- gas-phase protolysis Ru(C2H5)Cp(CO)2 + HCOOH → Ru(C2H5)(HCOO)(CO)2 + CpH: PW6B95-D3(BJ)//ωB97X-D3(BJ) (remark: the same calculation in ωB97M-V missed its lab check on transition metals' reaction enthalpies) 298 K reaction enthalpy 88.3 kJ/mol
- Si-I, O at a substitutional site, charge -1, 1 unpaired electron, O relaxed off the site, like an interstitial beside a vacancy, no free-carrier scattering: PBEsol (partly with r2SCAN force constants) + T-matrix and Boltzmann transport (remark: the same calculation in r2SCAN missed its lab check on dopants that give free carriers; leaves out scattering by the defect's spin or reorientation; from a small supercell, whose images affect the defect strongly; rough, as an atom is too loosely held to be harmonic; sensitive to a small gap between the defect's levels) lattice thermal conductivity at 300 K for a defect concentration of 1 × 10¹⁷ cm⁻³ 130 W/m-K, phonon heat conductivity for 1 × 10¹⁸ defects per cubic centimetre at 300 K 124 W/m-K, lattice heat conductivity for 1 × 10¹⁹ defects per cubic centimeter at 300 K 94.4 W/m-K, κL at 300 K with 1 × 10²⁰ defects/cm³ 45.8 W/m-K
- the gas-phase reaction As(OtBu)3 → As(OtBu)2 + OtBu: a collision-limit estimate on r2SCAN-D4//PBE0-D3(BJ) (remark: not checked against measurements) upper-bound log10 k(p→∞) at 200 °C, with k in s⁻¹ -12.6, upper-bound log10 k(p→∞) at 300 °C, with k in s⁻¹ -6.8, upper-bound log10 k(p→∞) at 400 °C, with k in s⁻¹ -2.7
- a-Si3N4 with 4.3 NH2/nm² and 4.3 NH/nm², reaction N-H* + Ru(EtCp)(dmpd) → N-Ru(dmpd)* + EtCpH (Ru(EtCp)(dmpd) = (2,4-dimethylpentadienyl)(ethylcyclopentadienyl)ruthenium) at a full inhibitor layer of acetic acid (bound by AcOH + NH2* → C2H3O2* + NH3; 4.3 per nm²), less one molecule per cell,, 1.16 nm² cell: ωB97M-V//r2SCAN+rVV10 (remark: not checked against measurements; a spectator ligand has slipped on or left its metal; its edge-sharing tetrahedra may be unusually reactive; one patch of a glass that a learned potential made; the slab has a lower form) apparent activation energy relative to the separated reactants 2.25 eV, ΔE‡ (from the adsorbed state) 3.41 eV, increase in TS energy caused by the inhibitor, relative to the uninhibited surface, each at its best site 0.81 eV, E(adsorbed products) − E(separated reactants) 1.91 eV
- monoclinic (P21/c) Hf0.5Zr0.5O2 with Al on 3.12% of the cation sites and F on 1.56% of the anion sites, stress-free, one quasi-random Zr16Hf15AlO63F cell: r2SCAN+rVV10 ECN(O) 3.4, mean bond length at O sites 2.124 angstrom, ECN(F) 3.0, mean bond length at F sites 2.247 angstrom
- the gas-phase reaction WF6 + Si(OCH3)(OSiH3)3 → W(CH3O)F5 + SiF(OSiH3)3, second reactant: a molecular model of a methoxy group; surface modeled: silica: ωB97M-V//ωB97X-D3(BJ) (remark: not checked against measurements; part of the path wasn't followed, so the barrier may be higher) singlet TS enthalpy at 298 K with respect to the isolated reactants 44.5 kJ/mol
- RuO3 adsorbed on Ru(0001) already carrying 5.9 N adatoms per square nanometre, 1.02 nm² cell: r2SCAN+rVV10//rev-vdW-DF2 (remark: the same calculation in rev-vdW-DF2 missed its lab check on clean surfaces) binding energy to the surface (negative if bound) -4.06 eV, change in E_ads with respect to the pristine surface (positive = less strongly bound) 1.54 eV
- the gas-phase reaction Fe(iPr-fmd)3 → Fe(iPr-fmd)2 + iPr-fmd, iPr-fmd: N,N'-diisopropylformamidinato: PBE0-D3(BJ) (remark: a ground state's spin is unsure) shortest Fe-N bond length to the leaving ligand in the reactant 2.112 angstrom, maximum Fe–N bond distance to the dissociating ligand in the undissociated reactant 2.119 angstrom, total Mayer-Wiberg bond order to the leaving ligand 0.66, Q_Bader(L), L = leaving ligand, reactant geometry -0.60 e, vertical bond dissociation energy, electronic energy only 279 kJ/mol